DFT results

Ga2O3 in the amorphous phase, O atom (bonded to 3 Ga; 2.70 Å from the defect) at an O vacancy (charge 0; the missing O was bonded to 3 Ga; nearest metals Ga at 1.4 Å, Ga at 1.7 Å, Ga at 2.3 Å, Ga at 3.0 Å and Ga at 3.6 Å) by LAK on r2SCAN geometries (remark: such values missed their lab check; a learned potential made the glass) -> ¹⁷O quadrupole coupling constant (C_Q) 6.33 MHz
amorphous indium-gallium oxide (2:1 In:Ga), O atom (bonded to 2 In and 1 Ga; 3.02 Å from the defect) at an O vacancy with one H 4.1 Å away (charge -1; as H on metal; the missing O was bonded to 1 In and 2 Ga; the metals nearest to the vacant site are In at 1.6 Å, In at 1.6 Å, In at 2.9 Å, In at 3.2 Å and Ga at 3.5 Å) by HSE06 on r2SCAN geometries (remark: such values missed their lab check; a learned potential made the glass; metals trap two of the electrons, and in HSE06 such forms are almost never as stable as charge +1) -> ¹⁷O quadrupole coupling constant (C_Q) 4.68 MHz
amorphous indium gallium zinc oxide with an atomic ratio of In:Ga:Zn = 2:1:3, O atom (bonded to 2 In and 2 Zn at 2.04 to 2.20 Å), defect-free quenched configuration #5 by LAK on r2SCAN geometries (remark: such values missed their lab check; a learned potential made the glass) -> ¹⁷O quadrupole coupling constant (C_Q) -2.67 MHz
amorphous indium gallium zinc oxide with an atomic ratio of In:Ga:Zn = 2:3:1, O atom (bonded to 4 Ga; 2.53 Å from the defect) at an O vacancy holding one H (charge -1; as H on metal; the missing O was bonded to 1 In, 2 Ga and 1 Zn; nearest metals In at 1.6 Å, Ga at 2.0 Å, Ga at 2.1 Å, Zn at 2.7 Å and Ga at 3.5 Å) by HSE06 on r2SCAN geometries (remark: such values missed their lab check; a learned potential made the glass; it may ionize in a larger cell; metals trap two of the electrons, and in HSE06 such forms are almost never as stable as charge +1) -> ¹⁷O quadrupole coupling constant (C_Q) 3.93 MHz
amorphous Ga-Zn oxide (Ga:Zn = 1:2), O atom (bonded to 2 Ga and 1 Zn; 3.08 Å from the defect) at an O vacancy (charge 0; the missing O was bonded to 1 Ga and 2 Zn; nearest metals Ga at 1.5 Å, Zn at 1.5 Å, Zn at 2.1 Å, Ga at 3.2 Å and Zn at 3.4 Å) by LAK on r2SCAN geometries (remark: such values missed their lab check; a learned potential made the glass) -> ¹⁷O quadrupole coupling constant (C_Q) 5.13 MHz
amorphous Ga-Zn oxide (Ga:Zn = 5:1), O atom (bonded to 2 Ga and 1 Zn; 3.38 Å from the defect) at interstitial H (charge +1; as a hydroxyl; nearest metals Ga at 2.3 Å, Ga at 2.4 Å, Ga at 2.7 Å, Ga at 2.9 Å and Ga at 3.0 Å) by LAK on r2SCAN geometries (remark: such values missed their lab check; a learned potential made the glass; the sign means little, as η is near 1) -> ¹⁷O quadrupole coupling constant (C_Q) -4.53 MHz
amorphous indium gallium zinc oxide with an atomic ratio of In:Ga:Zn = 3:1:1, O atom (bonded to 3 In and 1 Zn; 3.14 Å from the defect) at an O vacancy (charge 0; the missing O was bonded to 3 In; nearest metals In at 1.7 Å, In at 1.9 Å, In at 2.0 Å, In at 3.6 Å and Zn at 3.7 Å) by HSE06 on r2SCAN geometries (remark: such values missed their lab check; a learned potential made the glass) -> ¹⁷O quadrupole coupling constant (C_Q) 1.61 MHz
amorphous gallium-zinc oxide (1:1 Ga:Zn), O atom (bonded to 3 Ga; 3.16 Å from the defect) at an O vacancy (charge 0; the missing O was bonded to 1 Ga and 2 Zn; nearest metals Ga at 1.5 Å, Zn at 1.6 Å, Zn at 1.7 Å, Zn at 3.5 Å and Zn at 3.6 Å) by HSE06 on r2SCAN geometries (remark: such values missed their lab check; a learned potential made the glass) -> ¹⁷O quadrupole coupling constant (C_Q) 6.05 MHz
amorphous indium gallium zinc oxide with an atomic ratio of In:Ga:Zn = 10:1:1, O atom (bonded to 2 In and 1 Zn; to 3 In and 1 Zn without the defect; 3.00 Å from the defect) at interstitial H (charge +1; as a hydroxyl; nearest metals In at 2.6 Å, In at 2.6 Å, Zn at 2.7 Å, In at 2.8 Å and In at 3.3 Å) by HSE06 on r2SCAN geometries (remark: such values missed their lab check; a learned potential made the glass) -> ¹⁷O quadrupole coupling constant (C_Q) 4.69 MHz
amorphous gallium-zinc oxide (2:1 Ga:Zn), O atom (neighbours Ga at 1.82 Å (which has 5 O), Ga at 1.82 Å (4 O), Zn at 1.98 Å (4 O); 2.67 Å from the defect) at interstitial H (charge -1; as H on metal; nearest metals Ga at 1.5 Å, Zn at 2.4 Å, Ga at 2.5 Å, Ga at 2.9 Å and Ga at 3.3 Å) by r2SCAN (remark: such values missed their lab check; a learned potential made the glass; usually not the lowest form at this charge) -> ¹⁷O quadrupole coupling constant (C_Q) 5.35 MHz, EFG asymmetry parameter η 0.85
In2O3 in the amorphous phase, O atom (bonded to 3 In; 3.01 Å from the defect) at an O vacancy (charge +2; the missing O was bonded to 3 In; nearest metals In at 2.2 Å, In at 2.4 Å, In at 2.6 Å, In at 3.0 Å and In at 3.4 Å) by LAK on r2SCAN geometries (remark: such values missed their lab check; a learned potential made the glass) -> ¹⁷O quadrupole coupling constant (C_Q) 4.79 MHz
amorphous indium-gallium oxide (1:5 In:Ga), O atom (bonded to 3 Ga; 3.17 Å from the defect) at an O vacancy (charge +2; the missing O was bonded to 1 In and 2 Ga; nearest metals In at 2.3 Å, Ga at 2.5 Å, Ga at 2.9 Å, Ga at 3.1 Å and Ga at 3.3 Å) by r2SCAN (remark: such values missed their lab check; a learned potential made the glass; includes a lasting rearrangement of the glass) -> ¹⁷O quadrupole coupling constant (C_Q) 4.81 MHz, EFG asymmetry parameter η 0.53
amorphous indium gallium zinc oxide with an atomic ratio of In:Ga:Zn = 3:2:1, O atom (bonded to 2 In, 1 Ga and 1 Zn; 3.41 Å from the defect) at interstitial H (charge +1; as a hydroxyl; nearest metals Ga at 2.4 Å, In at 2.6 Å, Ga at 2.7 Å, Ga at 3.1 Å and Ga at 3.2 Å) by LAK on r2SCAN geometries (remark: such values missed their lab check; a learned potential made the glass; includes a lasting rearrangement of the glass) -> ¹⁷O quadrupole coupling constant (C_Q) -0.64 MHz
amorphous In-Zn oxide (In:Zn = 5:1), O atom (bonded to 3 In and 1 Zn; 2.88 Å from the defect) at an O vacancy holding one H (charge +1; as H on metal; the missing O was bonded to 1 In and 2 Zn; nearest metals Zn at 1.8 Å, Zn at 1.9 Å, In at 2.0 Å, In at 3.2 Å and In at 3.7 Å) by LAK on r2SCAN geometries (remark: such values missed their lab check; a learned potential made the glass) -> ¹⁷O quadrupole coupling constant (C_Q) -1.84 MHz
amorphous indium-zinc oxide (1:2 In:Zn), O atom (bonded to 1 In and 4 Zn; 3.07 Å from the defect) at an O vacancy holding one H (charge +1; as H on metal; the missing O was bonded to 2 In and 2 Zn; nearest metals Zn at 1.9 Å, In at 2.1 Å, In at 2.2 Å, Zn at 2.7 Å and Zn at 3.4 Å) by r2SCAN (remark: such values missed their lab check; a learned potential made the glass; includes a lasting rearrangement of the glass; the sign means little, as η is near 1) -> ¹⁷O quadrupole coupling constant (C_Q) -1.36 MHz, EFG asymmetry parameter η 0.90
amorphous indium-zinc oxide (1:3 In:Zn), O atom (bonded to 4 Zn; 3.88 Å from the defect) at an O vacancy holding one H (charge -1; as H on metal; the missing O was bonded to 3 In and 1 Zn; nearest metals In at 1.6 Å, In at 2.0 Å, Zn at 2.3 Å, In at 2.7 Å and In at 3.6 Å) by LAK on r2SCAN geometries (remark: such values missed their lab check; a learned potential made the glass; it may ionize in a larger cell; metals trap two of the electrons, and in HSE06 such forms are almost never as stable as charge +1) -> ¹⁷O quadrupole coupling constant (C_Q) -2.54 MHz